Relaxed structures from a DFT study of N on O's site near the interface of amorphous HfO2 on amorphous InGaZn4O7

They can include metastable forms and reference structures, such as a clean host or a free molecule. Learned potentials proposed many of the starting structures, and made any amorphous part.

A periodic cell (Ga11Hf40In11NO156Zn44, charge +1), relaxed in HSE06:
263
Lattice="11 0 0 0 11 0 0 0 26.5684" pbc="T T T"
O 3.061 6.725 0.589
O 10.939 7.088 0.596
In 2.737 2.993 0.735
O 6.463 8.927 0.956
O 9.594 9.45 0.957
Zn 0.012 10.852 1.006
Zn 7.307 7.131 1.145
O 5.008 0.127 1.178
O 1.712 9.863 1.166
O 1.601 4.597 1.272
O 6.136 5.583 1.363
Zn 5.765 1.877 1.502
Zn 3.115 0.186 1.729
Zn 2.578 8.298 1.681
In 7.906 10.467 1.669
Zn 4.392 6.071 2.001
O 10.569 1.296 2.183
Zn 10.098 7.904 2.212
O 7.57 1.425 2.356
O 2.652 1.942 2.556
O 5.213 3.329 2.599
Zn 5.311 9.267 2.644
O 8.791 4.077 2.711
Zn 6.819 4.367 2.737
Ga 9.123 2.293 2.836
O 8.36 7.254 2.811
O 4.08 7.834 2.852
Zn 1.403 5.176 3.088
Zn 0.896 1.91 3.496
O 3.392 5.441 3.613
O 0.073 6.505 3.635
O 6.95 9.952 3.562
O 3.987 10.553 3.796
In 3.653 3.264 3.913
O 10.209 9.175 3.937
In 8.957 5.702 4.128
O 1.569 3.592 4.344
Zn 5.718 0.292 4.413
O 2.119 8.397 4.515
Zn 8.18 8.746 4.52
O 9.813 1.914 4.575
O 7.012 4.893 4.641
Ga 3.492 7.013 4.685
Zn 10.145 10.995 4.665
Ga 0.348 7.954 4.772
O 1.286 0.373 5.002
Ga 2.736 10.088 5.042
O 4.976 2.101 5.081
Zn 6.354 3.38 5.56
O 8.215 7.207 5.685
O 4.988 7.417 5.668
Zn 0.958 4.726 5.851
O 9.972 4.992 5.86
O 8.841 10.407 6.043
Zn 9.524 3.087 6.132
Zn 6.455 6.179 6.092
O 2.348 6.113 6.198
O 5.973 10.863 6.367
Ga 1.161 1.379 6.576
O 0.051 7.928 6.574
Zn 4.656 1.309 6.821
O 7.719 2.434 6.78
Zn 5.264 8.975 6.815
O 3.273 9.599 6.786
Ga 7.657 0.509 6.926
O 0.458 3.032 6.898
O 5.307 4.525 6.91
In 9.408 6.58 7.327
Zn 10.144 9.593 7.31
O 2.814 1.182 7.376
Zn 3.661 5.331 7.492
O 0.066 0.334 7.641
Zn 1.929 7.666 7.569
O 7.592 5.536 7.997
O 6.235 8.336 8.401
Ga 2.661 10.496 8.431
O 5.206 2.045 8.541
In 6.543 3.686 8.459
O 7.667 0.253 8.732
Zn 0.617 3.905 8.698
O 10.668 5.602 8.711
O 9.337 8.424 8.703
O 3.434 6.902 8.766
O 1.437 9.143 8.8
O 2.578 4.181 8.925
Zn 3.28 2.382 9.222
Ga 0.24 0.94 9.386
Zn 5.739 0.531 9.608
In 6.735 6.497 9.619
O 4.171 10.258 9.594
Zn 4.546 8.318 9.652
O 2.036 0.802 9.792
O 10.676 2.602 9.798
In 7.669 9.362 9.814
O 5.344 4.943 10.066
In 10.873 8.955 10.209
O 10.111 10.907 10.349
Zn 8.27 1.357 10.431
O 7.356 3.129 10.418
In 3.289 5.564 10.435
Ga 10.297 5.936 10.455
O 8.453 6.111 10.862
O 6.22 8.053 10.911
O 0.523 7.178 11.01
O 6.91 0.022 11.092
O 4.036 2.132 11.062
Zn 5.554 3.368 11.375
In 3.349 0.028 11.534
O 8.979 8.894 11.471
Zn 8.466 4.265 11.61
O 3.739 7.33 11.579
O 10.491 4.569 11.694
Zn 10.782 2.619 11.757
O 1.602 9.927 11.97
Zn 2.018 8.056 12.092
O 2.437 4.722 12.174
Zn 9.503 10.624 12.247
O 9.109 1.592 12.299
Zn 2.752 2.713 12.437
Zn 8.305 7.404 12.5
Ga 5.184 8.013 12.573
O 4.763 9.812 12.609
O 1.033 1.883 12.999
Zn 6.441 10.801 12.958
Zn 0.624 5.447 13.065
O 5.166 3.989 13.215
O 6.549 7.025 13.392
O 3.747 0.973 13.479
O 8.218 4.087 13.536
O 1.47 7.141 13.704
Zn 1.079 10.878 13.721
O 6.581 1.609 13.835
Zn 3.513 4.973 13.829
O 9.568 6.659 13.837
Ga 8.307 2.258 13.873
Zn 6.528 5.095 13.925
O 10.233 9.963 13.911
Zn 10.773 8.095 14.303
O 7.207 9.582 14.312
O 2.955 3.161 14.46
O 10.969 4.274 14.627
O 4.535 8.139 14.628
Zn 4.099 10.272 14.583
Hf 4.838 2.208 14.716
O 2.231 9.733 14.915
Hf 1.123 2.669 15.028
O 9.344 1.52 15.201
Hf 9.281 5.237 15.281
Hf 2.608 7.701 15.375
Hf 8.796 10.272 15.429
O 3.077 5.74 15.546
Hf 6.555 7.833 15.509
O 0.979 0.828 15.638
O 7.267 5.873 15.582
O 4.813 0.664 16.044
O 5.086 3.757 16.088
O 0.671 7.903 16.11
O 8.507 8.3 16.116
O 8.196 3.741 16.215
O 7.603 0.414 16.615
O 10.291 9.932 16.707
O 1.849 3.26 16.848
Hf 1.344 10.209 16.872
O 5.423 6.549 17.021
O 5.892 9.078 17.004
O 9.797 5.959 17.063
Hf 8.781 2.064 17.217
Hf 3.381 4.599 17.224
O 2.946 8.696 17.158
Hf 6.61 4.691 17.35
Hf 10.178 7.924 17.491
Hf 5.878 0.035 17.69
O 10.284 3.443 18.041
O 1.963 0.606 18.121
Hf 4.51 7.901 18.178
O 10.153 0.979 18.341
O 7.285 2.828 18.33
O 3.018 6.206 18.436
Hf 0.933 2.215 18.533
O 4.928 4.249 18.541
O 7.717 5.811 18.745
O 0.495 9.202 18.667
O 8.821 8.599 18.919
O 4.724 9.865 18.984
O 7.475 0.214 19.092
O 2.356 3.759 19.217
Hf 9.622 5.047 19.151
O 0.205 6.572 19.179
O 5.151 1.469 19.265
Hf 9.343 10.56 19.611
O 5.604 7.342 19.853
Hf 4.217 3.224 20.137
Hf 1.821 5.611 20.115
Hf 7.678 7.532 20.195
Hf 7.23 1.971 20.316
O 8.687 3.56 20.402
O 0.655 1.9 20.523
Hf 1.141 8.85 20.475
Hf 4.429 10.965 20.609
O 10.959 4.57 20.746
O 2.668 7.48 20.8
O 2.475 10.307 20.792
O 8.977 1.085 20.906
O 8.981 6.289 20.927
O 5.956 3.436 21.13
O 10.877 10.332 21.095
O 3.397 1.667 21.212
O 8.382 9.445 21.249
O 3.518 4.857 21.305
O 6.194 0.54 21.549
Hf 10.071 2.686 21.56
Hf 4.724 7.324 21.721
O 4.922 9.363 21.791
Hf 1.649 0.783 21.995
O 0 7.846 21.977
O 6.82 7.792 22.115
O 1.37 5.737 22.373
Hf 10.186 5.84 22.469
Hf 6.837 9.88 22.514
O 7.852 2.545 22.801
O 1.619 2.874 22.825
O 5.646 5.88 22.87
Hf 6.51 4.055 23.002
Hf 10.055 9.929 22.999
O 10.855 1.087 23.083
O 1.337 9.649 23.149
O 10.272 3.89 23.225
Hf 2.774 4.413 23.214
Hf 1.547 7.571 23.383
O 3.591 7.667 23.377
O 8.253 5.478 23.491
O 8.312 10.916 23.54
O 4.579 3.42 23.588
O 2.772 0.59 23.796
O 8.938 8.329 23.817
Hf 7.15 7.111 24.153
O 10.898 6.68 24.423
O 6.296 9.003 24.404
Hf 0.377 2.607 24.58
O 5.647 0.805 24.66
Hf 7.796 1.508 24.657
O 2.546 5.84 24.707
Hf 3.975 1.889 24.784
Zn 9.026 4.249 24.989
O 10.728 9.887 25.027
O 2.3 3.328 25.139
O 7.067 3.594 25.062
Hf 1.927 10.226 25.197
O 9.512 2.149 25.291
O 1.765 8.156 25.333
O 5.586 6.42 25.412
Hf 3.855 7.406 25.391
O 10.864 4.307 25.716
Hf 9.911 8.14 25.684
O 3.887 9.427 25.74
O 1.129 1.023 26.006
O 8.207 7.095 25.965
Hf 5.785 10.193 26.016
Hf 1.103 5.777 26.237
O 7.506 0.279 26.317
Zn 5.837 4.577 26.263
N 2.587 1.021 26.366
O 4.707 2.93 26.51

A periodic cell (Ga11Hf40In11NO156Zn44, net moment 1 μB), relaxed in HSE06:
263
Lattice="11 0 0 0 11 0 0 0 26.5684" pbc="T T T"
O 4.443 8.582 0.067
O 2.944 6.486 0.597
O 10.947 7.13 0.555
In 1.52 2.535 0.82
O 6.799 8.988 0.902
O 9.719 9.515 0.919
Zn 0.134 10.837 1.026
Zn 7.341 7.118 1.108
O 6.16 5.568 1.324
Zn 2.867 8.416 1.305
Zn 5.889 1.811 1.415
O 1.316 4.495 1.428
O 1.873 10.018 1.376
O 5.157 10.988 1.488
In 7.991 10.537 1.57
Zn 4.395 6.049 1.919
O 10.88 1.621 2.002
Zn 3.317 0.09 2.146
Zn 10.169 7.938 2.197
O 7.817 1.456 2.284
O 2.633 1.895 2.462
Zn 5.547 9.191 2.463
O 5.41 3.227 2.627
Ga 9.307 2.381 2.748
O 8.889 4.14 2.686
Zn 6.909 4.385 2.705
O 8.426 7.254 2.788
O 4.223 7.862 2.785
Zn 1.468 5.194 3.186
O 3.449 5.48 3.6
O 7.045 9.975 3.567
Zn 0.984 1.874 3.709
In 3.732 3.246 3.74
O 0.112 6.513 3.665
O 10.274 9.174 3.936
O 3.972 10.585 3.989
In 9.029 5.713 4.128
Zn 5.766 0.24 4.394
O 1.724 3.562 4.417
Zn 8.205 8.677 4.416
O 9.962 1.887 4.485
Ga 3.685 7.151 4.481
O 7.077 4.886 4.629
O 2.201 8.357 4.614
Zn 10.138 10.951 4.721
Ga 0.411 7.945 4.791
O 1.281 0.327 5.093
O 4.984 2.088 5.054
Ga 2.738 10.055 5.178
Zn 6.342 3.375 5.497
O 8.257 7.202 5.671
O 5.052 7.428 5.655
Zn 1.006 4.67 5.923
O 10.009 4.955 5.857
Zn 9.544 3.057 6.088
Zn 6.502 6.157 6.079
O 8.9 10.445 6.116
O 2.273 6.037 6.405
O 6.012 10.868 6.375
O 0.045 7.932 6.58
Ga 1.179 1.346 6.661
O 7.754 2.431 6.738
Zn 4.657 1.303 6.782
Zn 5.35 9.001 6.763
Ga 7.676 0.523 6.949
O 0.432 2.978 6.925
O 5.351 4.537 6.901
O 3.342 9.584 6.878
In 9.441 6.564 7.321
O 2.839 1.164 7.432
Zn 10.16 9.567 7.362
Zn 3.68 5.279 7.503
Zn 1.898 7.556 7.64
O 0.137 0.267 7.729
O 7.628 5.529 7.998
In 6.576 3.667 8.428
O 6.332 8.344 8.359
O 5.246 2.028 8.507
Ga 2.666 10.451 8.473
Zn 0.644 3.891 8.721
O 10.68 5.581 8.724
O 7.697 0.26 8.755
O 9.382 8.395 8.755
O 1.478 9.06 8.844
O 2.605 4.134 8.936
O 3.502 6.883 8.888
Zn 3.318 2.344 9.22
Ga 0.257 0.916 9.456
Zn 4.628 8.354 9.479
Zn 5.743 0.543 9.627
In 6.735 6.464 9.614
O 4.197 10.25 9.605
O 2.052 0.75 9.846
O 10.703 2.586 9.818
In 7.696 9.345 9.808
O 5.367 4.893 10.046
In 10.932 8.944 10.286
Zn 8.268 1.345 10.441
O 7.372 3.112 10.4
O 10.123 10.876 10.401
In 3.323 5.497 10.471
Ga 10.274 5.924 10.457
O 8.43 6.117 10.872
O 6.072 7.995 10.863
O 4.081 2.081 11.046
O 0.514 7.131 11.059
O 6.909 10.984 11.099
Zn 5.578 3.337 11.368
O 8.937 8.873 11.49
In 3.336 10.976 11.54
Zn 8.428 4.261 11.619
O 10.425 4.552 11.699
Zn 10.767 2.622 11.778
O 1.599 9.804 11.932
O 2.308 4.6 12.089
O 3.716 6.923 12.065
Zn 2.051 7.952 12.15
O 9.085 1.591 12.305
Zn 9.428 10.612 12.265
Zn 2.751 2.664 12.405
Zn 8.305 7.387 12.532
Ga 5.167 7.957 12.58
O 4.727 9.748 12.588
O 1.025 1.822 12.974
Zn 6.388 10.788 12.956
Zn 0.561 5.441 13.064
O 5.141 4.011 13.171
O 6.555 7.043 13.415
O 3.728 0.944 13.461
O 8.173 4.092 13.54
Zn 3.473 5.092 13.644
Zn 1.05 10.856 13.694
O 6.541 1.622 13.793
O 1.398 7.113 13.761
Ga 8.271 2.264 13.873
O 9.558 6.65 13.852
O 10.21 9.963 13.907
Zn 6.484 5.099 13.952
Zn 10.744 8.102 14.338
O 7.191 9.608 14.308
O 2.947 3.194 14.403
O 10.928 4.246 14.613
Zn 4.08 10.269 14.607
Hf 4.806 2.244 14.684
O 4.533 8.207 14.709
O 2.192 9.727 14.881
Hf 1.129 2.674 14.988
O 9.313 1.527 15.195
Hf 9.263 5.236 15.296
Hf 2.591 7.716 15.391
Hf 8.773 10.304 15.425
O 3.096 5.757 15.453
Hf 6.535 7.857 15.524
O 0.971 0.843 15.614
O 7.256 5.893 15.59
O 4.774 0.696 16.021
O 5.084 3.776 16.049
O 0.661 7.935 16.141
O 8.492 8.331 16.117
O 8.168 3.752 16.206
O 7.557 0.453 16.579
O 10.268 9.969 16.702
O 1.828 3.295 16.806
Hf 1.323 10.246 16.869
O 5.397 6.585 17.004
O 5.891 9.112 17.019
Hf 3.365 4.637 17.138
O 9.787 5.994 17.058
O 2.933 8.764 17.148
Hf 8.735 2.084 17.223
Hf 6.594 4.73 17.353
Hf 10.156 7.965 17.498
Hf 5.843 0.079 17.669
O 10.245 3.494 18.04
O 1.927 0.669 18.101
Hf 4.488 7.943 18.164
O 10.135 1.023 18.317
O 7.248 2.878 18.326
O 2.971 6.244 18.341
Hf 0.897 2.282 18.511
O 4.886 4.298 18.49
O 7.691 5.846 18.724
O 0.48 9.25 18.653
O 8.797 8.656 18.926
O 7.457 0.287 19.041
O 4.702 9.904 18.968
O 5.094 1.51 19.206
O 2.306 3.816 19.183
Hf 9.575 5.103 19.151
O 0.173 6.653 19.175
Hf 9.308 10.613 19.588
O 5.609 7.418 19.821
Hf 4.181 3.26 20.073
Hf 1.797 5.676 20.06
Hf 7.656 7.649 20.243
Hf 7.195 2.015 20.316
O 8.643 3.635 20.378
O 0.61 2.011 20.515
Hf 1.12 8.892 20.461
Hf 4.376 0.014 20.568
O 10.919 4.655 20.75
O 2.687 7.554 20.678
O 2.416 10.386 20.681
O 8.956 1.137 20.861
O 8.957 6.378 20.924
O 10.836 10.377 21.04
O 5.887 3.445 21.097
O 3.348 1.724 21.161
O 3.496 4.937 21.221
O 8.331 9.519 21.277
O 6.158 0.55 21.453
Hf 9.992 2.752 21.562
Hf 4.69 7.388 21.669
O 4.761 9.441 21.846
Hf 1.603 0.838 21.906
O 10.956 7.934 22.018
O 6.731 7.949 22.119
O 1.369 5.874 22.33
Hf 10.184 5.895 22.451
O 5.719 5.9 22.642
Hf 6.664 10 22.635
O 7.822 2.555 22.671
O 1.66 3.05 22.899
Hf 9.941 9.87 22.879
O 10.839 1.131 23.01
Hf 6.494 4.082 22.967
O 1.419 9.704 23.01
Hf 2.831 4.545 23.124
O 10.273 3.941 23.211
O 8.255 5.488 23.435
O 3.571 7.392 23.357
Hf 1.532 7.663 23.443
O 8.294 10.892 23.542
O 4.572 3.503 23.613
O 2.578 0.828 23.754
O 8.861 8.263 23.769
Hf 7.115 7.093 24.081
O 5.7 0.65 24.28
O 6.12 8.928 24.438
Hf 0.405 2.513 24.538
O 10.95 6.741 24.481
Hf 7.718 1.506 24.614
O 2.427 5.696 24.781
O 10.7 9.737 24.831
Hf 4.069 1.914 24.892
Zn 9.059 4.19 24.9
O 7.117 3.577 24.956
Hf 1.781 10.43 25.004
O 9.47 2.148 25.154
O 5.605 6.141 25.236
O 2.104 8.41 25.267
Hf 3.903 7.156 25.417
O 2.325 2.969 25.491
O 10.909 4.174 25.738
Hf 9.841 8.107 25.655
N 3.646 0.032 25.851
O 8.181 7.008 25.904
O 0.786 0.949 26.021
Hf 5.607 10.181 26.024
O 7.294 0.413 26.309
Zn 5.894 4.441 26.265
O 5.036 2.693 26.437
Hf 1.076 5.672 26.367

A periodic cell (Ga11Hf40In11NO156Zn44, charge -1), relaxed in HSE06:
263
Lattice="11 0 0 0 11 0 0 0 26.5684" pbc="T T T"
O 4.359 8.595 0.14
O 10.922 7.138 0.55
O 2.915 6.465 0.626
In 1.463 2.556 0.785
O 9.656 9.513 0.891
O 6.695 8.97 0.985
Zn 0.113 10.797 1.016
Zn 7.299 7.144 1.136
O 6.166 5.557 1.328
Zn 5.941 1.838 1.399
O 1.257 4.492 1.426
Zn 3.305 0.175 1.454
Zn 2.832 8.37 1.467
O 1.769 9.924 1.521
O 5.262 0.019 1.582
In 7.91 10.513 1.592
Zn 4.405 6.033 1.943
O 10.892 1.593 1.999
Zn 10.162 7.957 2.179
O 7.851 1.455 2.272
O 2.668 1.845 2.346
O 5.474 3.217 2.647
Zn 5.415 9.259 2.633
O 8.931 4.122 2.691
Zn 6.954 4.398 2.698
Ga 9.338 2.359 2.76
O 8.445 7.229 2.796
O 4.205 7.774 2.868
Zn 1.489 5.146 3.181
Zn 1.068 1.747 3.641
O 3.459 5.383 3.593
O 7.098 9.978 3.616
In 3.75 3.163 3.673
O 0.141 6.479 3.672
O 10.277 9.151 3.933
O 4.138 10.434 4.032
In 9.085 5.689 4.125
Zn 5.822 0.275 4.403
O 1.748 3.465 4.381
Zn 8.211 8.627 4.392
O 9.981 1.852 4.493
O 7.131 4.874 4.635
Ga 3.635 7.016 4.584
O 2.206 8.319 4.611
Zn 10.126 10.927 4.705
Ga 0.422 7.932 4.775
O 1.349 0.293 5.068
O 5.008 2.072 5.052
Ga 2.806 10.005 5.116
Zn 6.357 3.371 5.47
O 8.31 7.18 5.675
O 5.063 7.368 5.695
Zn 1.085 4.637 5.871
O 10.079 4.936 5.86
Zn 9.595 3.038 6.075
Zn 6.551 6.144 6.079
O 8.949 10.443 6.155
O 2.401 6.049 6.259
O 6.045 10.858 6.415
Ga 1.233 1.324 6.621
O 0.108 7.913 6.583
O 7.79 2.426 6.744
Zn 5.368 8.988 6.724
Zn 4.7 1.296 6.784
O 0.503 2.965 6.909
O 5.391 4.513 6.899
O 3.303 9.49 6.884
Ga 7.714 0.515 6.963
In 9.495 6.55 7.316
O 2.884 1.129 7.42
Zn 10.221 9.552 7.365
Zn 3.732 5.292 7.485
Zn 2.03 7.664 7.525
O 0.194 0.263 7.716
O 7.666 5.522 7.995
O 6.36 8.342 8.347
In 6.622 3.653 8.412
O 5.27 2.029 8.515
Ga 2.679 10.45 8.466
Zn 0.669 3.879 8.7
O 10.696 5.556 8.732
O 7.727 0.266 8.773
O 3.522 6.887 8.839
O 9.414 8.388 8.753
O 2.633 4.146 8.905
O 1.499 9.066 8.86
Zn 3.345 2.351 9.209
Ga 0.281 0.915 9.442
Zn 4.652 8.356 9.455
Zn 5.761 0.533 9.621
In 6.756 6.465 9.596
O 4.213 10.25 9.6
O 2.077 0.768 9.842
O 10.721 2.584 9.804
In 7.72 9.343 9.799
O 5.376 4.909 10.039
In 10.951 8.94 10.283
O 7.383 3.121 10.402
In 3.329 5.516 10.448
O 10.153 10.878 10.399
Zn 8.27 1.349 10.45
Ga 10.288 5.919 10.456
O 6.092 7.999 10.848
O 8.443 6.122 10.87
O 4.087 2.098 11.047
O 0.517 7.127 11.073
O 6.918 10.982 11.104
Zn 5.579 3.359 11.358
O 8.95 8.877 11.486
In 3.345 10.984 11.534
Zn 8.434 4.271 11.622
O 10.431 4.551 11.703
Zn 10.769 2.621 11.764
O 1.608 9.817 11.939
O 3.721 6.957 12.015
O 2.321 4.618 12.077
Zn 2.057 7.964 12.156
O 9.089 1.594 12.306
Zn 9.445 10.615 12.259
Zn 2.747 2.674 12.391
Zn 8.313 7.393 12.53
Ga 5.18 7.963 12.556
O 4.735 9.752 12.584
O 1.025 1.829 12.964
Zn 6.392 10.794 12.959
Zn 0.557 5.454 13.066
O 5.141 4.021 13.17
O 6.557 7.052 13.408
O 3.729 0.942 13.457
O 8.17 4.098 13.539
Zn 3.466 5.078 13.655
Zn 1.056 10.858 13.695
O 6.541 1.628 13.796
O 1.406 7.119 13.765
Ga 8.271 2.271 13.874
O 9.56 6.656 13.857
O 10.21 9.965 13.908
Zn 6.483 5.109 13.952
O 7.189 9.613 14.311
O 2.938 3.191 14.39
Zn 10.749 8.106 14.351
O 10.92 4.253 14.613
Zn 4.08 10.268 14.604
Hf 4.8 2.247 14.685
O 4.53 8.207 14.71
O 2.192 9.725 14.886
Hf 1.119 2.676 14.982
O 9.31 1.534 15.197
Hf 9.257 5.244 15.307
Hf 2.594 7.718 15.406
Hf 8.771 10.308 15.429
O 3.087 5.755 15.456
Hf 6.527 7.866 15.531
O 0.972 0.842 15.598
O 7.248 5.902 15.59
O 4.771 0.699 16.018
O 5.061 3.774 16.048
O 8.487 8.34 16.125
O 8.156 3.755 16.201
O 0.661 7.932 16.151
O 7.553 0.454 16.582
O 10.272 9.97 16.697
O 1.811 3.304 16.797
Hf 1.324 10.251 16.874
O 5.384 6.591 17.009
O 5.885 9.116 17.024
O 9.787 6.007 17.061
Hf 8.718 2.092 17.229
Hf 3.347 4.646 17.155
O 2.936 8.773 17.156
Hf 6.581 4.73 17.36
Hf 10.154 7.976 17.515
Hf 5.835 0.087 17.677
O 10.223 3.506 18.04
O 1.914 0.691 18.086
Hf 4.484 7.942 18.183
O 10.118 1.027 18.312
O 7.225 2.874 18.323
O 2.963 6.257 18.35
Hf 0.875 2.297 18.506
O 4.867 4.299 18.495
O 7.677 5.821 18.704
O 0.48 9.26 18.655
O 8.789 8.667 18.939
O 7.439 0.296 19.047
O 4.697 9.909 18.97
O 5.072 1.518 19.205
O 2.284 3.833 19.175
Hf 9.55 5.119 19.161
O 0.156 6.676 19.192
Hf 9.288 10.629 19.599
O 5.613 7.447 19.848
Hf 4.155 3.27 20.086
Hf 1.774 5.681 20.092
Hf 7.172 2.027 20.334
Hf 7.646 7.717 20.309
O 8.626 3.645 20.373
O 0.585 2.022 20.5
Hf 1.105 8.895 20.474
Hf 4.352 0.024 20.563
O 2.39 10.403 20.63
O 2.677 7.562 20.681
O 10.899 4.672 20.756
O 8.939 1.153 20.862
O 8.925 6.399 20.937
O 10.82 10.388 21.043
O 5.863 3.463 21.093
O 3.319 1.727 21.156
O 3.462 4.929 21.236
O 8.306 9.54 21.285
O 6.129 0.561 21.454
Hf 9.978 2.771 21.565
Hf 4.666 7.414 21.697
Hf 1.567 0.83 21.885
O 4.707 9.472 21.871
O 10.921 7.961 22.037
O 6.689 8.006 22.171
O 1.347 5.899 22.337
Hf 10.157 5.916 22.476
O 5.712 5.919 22.636
O 7.78 2.568 22.662
Hf 6.582 10.055 22.718
O 1.595 3.092 22.862
Hf 9.903 9.894 22.885
O 10.797 1.14 22.98
Hf 6.451 4.09 22.981
O 1.484 9.711 22.973
O 10.232 3.957 23.212
Hf 2.807 4.541 23.157
O 3.551 7.386 23.373
O 8.236 5.524 23.46
Hf 1.51 7.692 23.456
O 8.265 10.915 23.549
O 4.547 3.506 23.613
O 2.483 0.908 23.737
O 8.817 8.3 23.79
Hf 7.079 7.116 24.115
O 5.692 0.627 24.242
Hf 0.401 2.494 24.516
O 10.916 6.747 24.482
O 6.041 8.932 24.498
Hf 7.688 1.517 24.641
O 2.397 5.714 24.797
O 10.725 9.723 24.788
Hf 4.04 1.838 24.92
Zn 9.049 4.189 24.899
O 7.112 3.592 24.959
Hf 1.849 10.465 25.01
O 9.458 2.14 25.138
O 5.566 6.153 25.251
O 2.096 8.426 25.268
O 2.304 2.985 25.463
Hf 3.861 7.179 25.46
O 10.9 4.158 25.733
Hf 9.817 8.136 25.657
O 8.149 7.05 25.925
N 3.59 0.109 25.974
O 0.759 0.931 26.013
Hf 5.516 10.187 26.098
O 7.255 0.399 26.304
Zn 5.865 4.448 26.26
O 5.049 2.693 26.424
Hf 1.047 5.678 26.369
